Computed values

| Compound | System | Functional | Remark | Shortest Al-Al distance across the vacancy in charge state +2 [Å] |
|---|---|---|---|---|
| V_O defect in the interface region of Al2O3 on Al0.25Ga0.75N(0001) | 0.8 Å into amorphous Al2O3 from interface 1, Ga face (0001) of Al0.25Ga0.75N against Al2O3, site bonded to 2 Al + 1 Ga | HSE06 | one site in one model | 3.18 |